Simulation summary

Ir7Al [Fm-3m, No. 225], Zn substitutional on Al (Zn_{Al}), 1 in every 4 substituted; LDA (remark: doubtful); mean density of states in a window of roughly ±0.4 eV centred on EF: 0.814 states/eV per atom
Bi2Te3-type In2Te3 [R-3m, No. 166]; vdW-DF3-opt1; mean density of states in a window of roughly ±0.4 eV centred on EF: 0.380 states/eV per atom
RbCuF3 [I4/mcm]; TASK; mean density of states in a window of roughly ±0.4 eV centred on EF: 0.285 states/eV per atom
SrGe2P2 [R-3m, No. 166], C substitutional on P (C_{P}), 1 in every 14 substituted; optB88-vdW; mean density of states in a window of roughly ±0.4 eV centred on EF: 0.111 states/eV per atom
fluorite-type NiSi2, Mn substitutional on Si (Mn_{Si}), 1 in every 16 substituted; PBEsol; mean density of states in a window of roughly ±0.4 eV centred on EF: 0.291 states/eV per atom; spin polarization P close to the Fermi level: -3.37 %; total magnetic moment per cell: 3.977 Bohr magnetons; maximum site-projected spin moment: 3.218 Bohr magnetons
VRh6Ga [P4/mmm, No. 123], Ir substitutional on Rh (Ir_{Rh}) (next to 8 Rh and 4 V), 1 in every 24 substituted; LDA; mean density of states in a window of roughly ±0.4 eV centred on EF: 0.918 states/eV per atom
Ni3GeSe4 [I-42m, No. 121], neutral Se self-interstitial (Se_{i}), supercell of 32 atoms; LDA (remark: doubtful: the cells may differ in a second way, such as a distortion that only some of them made, so their differences needn't come from the stated change); mean density of states in a window of roughly ±0.4 eV centred on EF: 0.621 states/eV per atom
Nb4BC [Fdd2, No. 43]; r2SCAN; mean density of states in a window of roughly ±0.4 eV centred on EF: 0.593 states/eV per atom; ΔH_mix relative to Nb2C (Pnnm) and Nb2B (Pnnm): -6.964 meV/atom